Calculated properties

Nb6MoCo (space group Pmmm) / GGA-PBEsol / mean atomic volume: 16.3 Å³/atom
Ta2Ir (space group I4/mmm) / revTPSS / mean atomic volume: 16.6 Å³/atom
Ga4SeTe5 (space group Imm2) / r²SCAN / mean atomic volume: 25.9 Å³/atom
Nb8Al (space group C2/m) / GGA-PBEsol (remark: doubtful: it relaxed to a cell whose proportions differ from the given one's by over 8%) / mean atomic volume: 17.3 Å³/atom